Simulation summary

Within GFN1-xTB (tight binding), W2Mo2S3Se5 (P3m1) (-0.75% biaxial strain in the (0001) plane) is found to have a calculated smallest direct gap of 0.867 eV.
Within PBE0@PBE, Ag5Cl2PS4 (Amm2, No. 38) is found to have a calculated smallest direct gap of 3.642 eV.